First-principles data

We ran r2SCAN+rVV10 on Pm-3m CsCl(110) on I4/mcm Ba3TiS5(001), fit 2 and found that its work of separation is 0.509 J/m², its shortest distance across is 3.03 Å and its interface dipole is -0.851 eV.
When Cmc21 SrBi2Ta2O9(110) on R-3m SrCN2(11-20) is calculated with r2SCAN+rVV10, the work of separation is 0.994 J/m², the shortest distance across is 2.17 Å and the interface dipole is 1.32 eV.
When Sn(100) on a CuAl(001) substrate, coincidence cell 4 is calculated with r2SCAN+rVV10, the work of separation is 1.75 J/m², the shortest distance across is 2.56 Å and the contact potential is -0.447 eV.
We ran r2SCAN+rVV10 on BaZnO2(01-12) on an InP(110) substrate and found that its work of separation is 1.24 J/m², its shortest distance across is 2.12 Å and its interface dipole is -0.927 eV.
When Bi4Se3(0001) on a ZrSi2(001) substrate is calculated with r2SCAN+rVV10, the work of separation is 0.686 J/m², the shortest distance across is 2.83 Å and the contact potential is -0.0506 eV.
When Cu(111) on a BaTe2(100) substrate is calculated with r2SCAN+rVV10 (remark: this method failed a lab check: work of separation), the work of separation is 1.25 J/m².
We ran r2SCAN+rVV10 on HfW2(100) on a PtAl(100) substrate and found that its work of separation is 3.76 J/m², its shortest distance across is 2.53 Å and its contact potential is -0.780 eV.
When hexagonal C(0001) on a Nb2O5(001) substrate is calculated with r2SCAN+rVV10 (remark: this method failed a lab check: work of separation), the work of separation is 0.255 J/m².
When Si(100) on a LiF(100) substrate is calculated with r2SCAN+rVV10, the work of separation is 0.326 J/m², the shortest distance across is 2.58 Å and the interface dipole is 1.55 eV.
We ran r2SCAN+rVV10 on a two-layer SrB2Se6 slab (remark: this method failed a lab check: work of separation) and found that its work of separation is 0.435 J/m².
When Ta(110) on Ta2O5(110) (B-type pentoxide structure) is calculated with r2SCAN+rVV10 (remark: this method failed a lab check: a work of adhesion's change between two substrates), the work of separation is 2.00 J/m², the work of adhesion (at most twice the metal's surface energy) is 2.00 J/m² and the contact angle is 108 degrees.
We ran r2SCAN+rVV10 on RbErO2(0001) on a HfSiO4(100) substrate and found that its work of separation is 0.321 J/m², its shortest distance across is 3.13 Å and its interface dipole is -1.34 eV.
When Cu(001) on Mo-ended MoC(0001) (tungsten carbide type) is calculated with r2SCAN+rVV10, the work of separation is 4.13 J/m², the work of adhesion (at most twice the metal's surface energy) is 4.04 J/m², the contact angle is 0 degrees and the spacing is 2.16 Å.
When NbRu(101) on a PtCoO2(01-12) substrate is calculated with r2SCAN+rVV10, the work of separation is 3.63 J/m², the shortest distance across is 2.01 Å and the contact potential is -0.600 eV.
We ran r2SCAN+rVV10 on Ti(0001) on a Bi2O2Se(103) substrate (remark: this method failed a lab check: work of separation) and found that its work of separation is 3.78 J/m².
We ran r2SCAN+rVV10 on Fm-3m Co2FeGa(100) on I41/a BaMoO4(001) (remark: this method failed a lab check: work of separation) and found that its work of separation is 0.986 J/m².
When Cu(110) on a NiBr2(0001) substrate is calculated with r2SCAN+rVV10 (remark: this method failed a lab check: work of separation), the work of separation is 0.718 J/m².
When TaSi2(0001) on a Pt3Si(11-1) substrate is calculated with r2SCAN+rVV10, the work of separation is 3.95 J/m², the shortest distance across is 2.31 Å and the contact potential is -1.05 eV.
When RuB2(001) on a WC(10-10) substrate, coincidence cell 3 is calculated with r2SCAN+rVV10, the work of separation is 4.01 J/m², the shortest distance across is 1.98 Å and the contact potential is -1.80 eV.
We ran r2SCAN+rVV10 on KAs(010) on a NaLuS2(0001) substrate, coincidence cell 2 and found that its work of separation is 0.574 J/m², its shortest distance across is 2.81 Å and its interface dipole is 1.31 eV.
We ran r2SCAN+rVV10 on SrTiO3(110) on a Bi2In4S9(001) substrate and found that its work of separation is 1.02 J/m², its shortest distance across is 2.16 Å and its interface dipole is -0.708 eV.
We ran r2SCAN+rVV10 on P63mc CdSe(0001)A on R-3m KErTe2(0001) and found that its work of separation is 0.601 J/m², its shortest distance across is 3.00 Å and its interface dipole is 3.27 eV.
We ran r2SCAN+rVV10 on Rh(111) on an YAlO3(110) substrate, coincidence cell 3 (remark: this method failed a lab check: work of separation) and found that its work of separation is 1.24 J/m².
When Zr5Te4(110) on a body-centered cubic W(100) substrate, coincidence cell 4 is calculated with r2SCAN+rVV10, the work of separation is 2.61 J/m², the shortest distance across is 2.73 Å and the contact potential is -0.730 eV.
We ran r2SCAN+rVV10 on Re(0001) on a BiI3(0001) substrate (remark: this method failed a lab check: work of separation) and found that its work of separation is 0.941 J/m².
We ran r2SCAN+rVV10 on MgCu2(111) on a BaSe3(100) substrate (remark: this method failed a lab check: work of separation) and found that its work of separation is 2.24 J/m².
When P-3m1 Ag2BaS2(0001) on F-43m InP(111)A, fit 2 is calculated with r2SCAN+rVV10, the work of separation is 1.01 J/m², the shortest distance across is 2.53 Å and the interface dipole is 0.124 eV.
We ran r2SCAN+rVV10 on Pm-3m Ti3AlC(100) on P-3m1 Ta2C(01-11) and found that its work of separation is 4.40 J/m², its shortest distance across is 2.16 Å and its contact potential is -0.148 eV.
We ran r2SCAN+rVV10 on Ru(0001) on TiO2(101) (rutile structure) (remark: this method failed a lab check: a work of adhesion's change between two substrates) and found that its work of separation is 1.74 J/m², its work of adhesion (at most twice the metal's surface energy) is 1.74 J/m² and its contact angle is 118 degrees.
When Mg2Ge(110) on a rhombohedral LaAlO3(10-14) substrate is calculated with r2SCAN+rVV10, the work of separation is 1.51 J/m², the shortest distance across is 1.95 Å and the interface dipole is 0.904 eV.
When YNiSb(100) on a MgO(100) substrate is calculated with r2SCAN+rVV10, the work of separation is 0.804 J/m², the shortest distance across is 1.99 Å and the interface dipole is 1.38 eV.
When Al(100) on a ZrSi(010) substrate is calculated with r2SCAN+rVV10, the work of separation is 2.55 J/m², the shortest distance across is 2.45 Å and the contact potential is -0.178 eV.